RhAl$_4$ (space group I4/m) by BEEF-vdW (remark: doubtful: the average over energy may be far from the value at the Fermi level itself, and can even change the other way) → density of states within about 0.4 eV of the Fermi energy 0.407 states/eV per atom
AgIn$_2$ (space group P6$_3$/mmc) by SOGGA → density of states within about 0.4 eV of the Fermi energy 0.354 states/eV per atom
VZnGa$_2$ (space group I-4m2) by MS2 → density of states within about 0.4 eV of the Fermi energy 0.506 states/eV per atom
TiCu$_3$ (space group Pmmn) by AM05 → density of states within about 0.4 eV of the Fermi energy 0.601 states/eV per atom
Hf$_3$Nb$_3$Si$_2$ (space group R32), 1:1 superlattice by LDA → density of states within about 0.4 eV of the Fermi energy 1.164 states/eV per atom
TaNbCo$_6$ (space group P4/mmm), 2:2 superlattice by r2SCAN → density of states within about 0.4 eV of the Fermi energy 0.863 states/eV per atom
NbTaGa (space group P6$_3$/mmc) by r2SCAN → density of states within about 0.4 eV of the Fermi energy 0.684 states/eV per atom
HfTiIr (space group Imma) by r2SCAN → density of states within about 0.4 eV of the Fermi energy 0.666 states/eV per atom